Computed values

Crystal  Case  Method  Remark  Result
Al/Ta co-substituted Pca2₁ Hf$_{0.5}$Zr$_{0.5}$O$_{2}$ (Al on 6.25% of cation sites, Ta on 6.25% of cation sites)  (001) film, 0% epitaxial strain, one Hf$_{14}$Zr$_{14}$Al$_{2}$Ta$_{2}$O$_{64}$ SQS supercell  LDA  not checked against measurements  calculated band gap (counting any defect levels) 3.7 eV
polar orthorhombic (Pca21) Hf0.5Zr0.5O2 with uncompensated vacancies on 3.12% of the O sites  clamped to the polar phase's (001) plane at -2% biaxial strain, in its own lowest orientation, one quasi-random Hf16Zr16O62 cell  LDA  not checked against measurements  calculated band gap (counting any defect levels) 1.3 eV
rock-salt-structured BaO with Ba-site Mg substitution (2 in 16 f.u.)  Cm (No. 8), one SQS, σ$_{ij}$ = 0  DD-PBE0 on r2SCAN+rVV10 geometries  not checked against measurements  calculated band gap 4.4 eV
Hf$_{0.5}$Zr$_{0.5}$O$_{2}$ in the polar orthorhombic Pca2_1 structure with Al replacing 6.25% and Ti replacing 3.12% of the cations, charge-balanced by vacancies on 1.56% of the O sites  unstressed, disorder represented by a single Zr$_{15}$Hf$_{14}$Al$_{2}$TiO$_{63}$ quasirandom cell  HSE06 on r2SCAN+rVV10 geometries  not checked against measurements  calculated band gap (counting any defect levels) 5.0 eV
calcium- and tin-codoped wurtzite AlN, with 16.7% and 16.7% of cation sites occupied, respectively  fully relaxed, one Al$_{32}$Ca$_{8}$Sn$_{8}$N$_{48}$ SQS, uniform switching through the layered hexagonal (P6_3/mmc) structure  HSE06 on r2SCAN+rVV10 geometries  -  calculated band gap (at the transition state) 2.1 eV
antipolar orthorhombic Pbca ZrO$_{2}$  epitaxial constraint: polar phase (011), biaxial strain +3%, orientation chosen by lowest energy for this phase  r²SCAN  not checked against measurements  calculated band gap 4.2 eV
Sn-doped m-ZrO$_{2}$ (P21/c), 6.25 cat% Sn  on a (111) polar-phase template at +2% epitaxial strain, in its own energetically favored orientation, one Zr$_{30}$Sn$_{2}$O$_{64}$ quasirandom configuration  r²SCAN  not checked against measurements  calculated band gap (counting any defect levels) 4.3 eV
monoclinic (P21/c) HfO2 with Mg on 6.25% of the cation sites and W on 6.25% of the cation sites  stress-free, one quasi-random Hf28Mg2W2O64 cell  HSE06 on r2SCAN+rVV10 geometries  not checked against measurements  calculated band gap (counting any defect levels) 3.8 eV
Ca-Ti co-doped h-BN-like GaN (16.7% Ca, 16.7% Ti of cation sites), constrained to be planar  0% biaxial strain relative to the wurtzite phase's (0001) plane, one Ga$_{32}$Ca$_{8}$Ti$_{8}$N$_{48}$ SQS cell  HSE06 on r2SCAN+rVV10 geometries  this method missed its lab check  calculated band gap (counting any defect levels) 2.3 eV
polar o-Hf$_{0.5}$Zr$_{0.5}$O$_{2}$ with 12.5% of the cations replaced by Sc and 3.12% of the O sites left vacant as compensation  (001) film, 0% epitaxial strain, one Hf$_{14}$Zr$_{14}$Sc$_{4}$O$_{62}$ SQS supercell  HSE06 on r2SCAN+rVV10 geometries  not checked against measurements  calculated band gap (counting any defect levels) 5.2 eV
α-PbO$_{2}$-type (TiO$_{2}$)_12 cell with Mg occupying 4 and Sb occupying 8 of the Ti positions  lowest-energy config. found, stress = 0, SG P-1  HSE06 on r2SCAN+rVV10 geometries  not checked against measurements; the α-PbO2-type cell's phonons weren't tested  calculated band gap 3.0 eV
wurtzite Al0.75Sc0.25N with Zn on 2.08% of the cation sites and Zr on 2.08% of the cation sites  stress-free, one quasi-random Al34Sc12ZrZnN48 cell, uniform polarization reversal through the layered hexagonal structure  HSE06 on r2SCAN+rVV10 geometries  -  calculated band gap (at the transition state) 3.1 eV
zinc blende Al0.75Sc0.25N with Be on 8.33% of the cation sites and O on 8.33% of the anion sites  stress-free, one quasi-random Al32Sc12Be4N44O4 cell  r²SCAN  the same calculation in HSE06 missed its lab check  calculated band gap (counting any defect levels) 3.3 eV
Mg-W co-doped h-BN-like AlN (12.5% Mg, 4.17% W of cation sites), constrained to be planar  unstressed, disorder represented by a single Al$_{40}$Mg$_{6}$W$_{2}$N$_{48}$ quasirandom cell  HSE06 on r2SCAN+rVV10 geometries  this method missed its lab check  calculated band gap (counting any defect levels) 1.9 eV
polar o-HfO$_{2}$ with 6.25% of the cations replaced by Ba and 3.12% of the O sites left vacant as compensation  (111) film, +2% epitaxial strain, one Hf$_{30}$Ba$_{2}$O$_{62}$ SQS supercell  GGA-PBEsol  not checked against measurements; the polar phase is strongly distorted  calculated band gap (counting any defect levels) 4.0 eV
perovskite CaTiO3 with 2 Ba for Ca and 2 Hf for Ti in 8 formula units  one quasi-random cell, stress-free, space group Cc  LDA  not checked against measurements  calculated band gap 2.7 eV
antipolar orthorhombic (Pbca) ZrO$_{2}$ co-doped with 6.25 cat.% Ca and 6.25 cat.% W  unstressed, disorder represented by a single Zr$_{28}$Ca$_{2}$W$_{2}$O$_{64}$ quasirandom cell  HSE06 on r2SCAN+rVV10 geometries  not checked against measurements  calculated band gap (counting any defect levels) 4.0 eV
layered hexagonal phase of Al$_{0.75}$Sc$_{0.25}$N with zirconium on 6.25% of the cation sites and a compensating cation-vacancy concentration of 2.08% of those sites, constrained to stay flat  +2% biaxial strain relative to the wurtzite phase's (0001) plane, one Al$_{32}$Sc$_{12}$Zr$_{3}$N$_{48}$ SQS cell  LDA  the same calculation in HSE06 missed its lab check  calculated band gap (counting any defect levels) 1.5 eV
zinc blende GaN with Zn on 12.5% of the cation sites and W on 4.17% of the cation sites  stress-free, one quasi-random Ga40Zn6W2N48 cell  HSE06 on r2SCAN+rVV10 geometries  this method missed its lab check  calculated band gap (counting any defect levels) 1.9 eV
tetragonal (P42/nmc) HfO$_{2}$:Y with Y at a cation-site fraction of 12.5% and compensating V_O at an O-site fraction of 3.12%  on a (111) polar-phase template at -2% epitaxial strain, in its own energetically favored orientation, one Hf$_{28}$Y$_{4}$O$_{62}$ quasirandom configuration  HSE06 on r2SCAN+rVV10 geometries  not checked against measurements; the tetragonal cell is distorted, and is tetragonal only on average  calculated band gap (counting any defect levels) 6.0 eV
calcium- and germanium-codoped wurtzite GaN, with 12.5% and 12.5% of cation sites occupied, respectively  unstressed, disorder represented by a single Ga$_{36}$Ca$_{6}$Ge$_{6}$N$_{48}$ quasirandom cell  HSE06  this method missed its lab check  calculated band gap (counting any defect levels) 2.2 eV
rutile-structured TiO$_{2}$ with Ti-site co-substitution of 1 Lu and 1 Ta per 16-f.u. supercell  stress-free Cm structure, most stable atomic arrangement found  DD-PBE0 on r2SCAN+rVV10 geometries  not checked against measurements; the rutile cell can't hold a distortion that may lower it; 4f levels left out  calculated band gap 3.1 eV
Y/V co-substituted Pca2₁ ZrO$_{2}$ (Y on 6.25% of cation sites, V on 6.25% of cation sites)  unstressed, disorder represented by a single Zr$_{28}$Y$_{2}$V$_{2}$O$_{64}$ quasirandom cell  HSE06 on r2SCAN+rVV10 geometries  not checked against measurements  calculated band gap (counting any defect levels) 3.4 eV
cubic zinc-blende Al$_{0.67}$Sc$_{0.33}$N with 4.17% of the cations substituted by Ca and 4.17% by Hf  unstressed, disorder represented by a single Al$_{28}$Sc$_{16}$Hf$_{2}$Ca$_{2}$N$_{48}$ quasirandom cell  r²SCAN  the same calculation in HSE06 missed its lab check  calculated band gap (counting any defect levels) 2.8 eV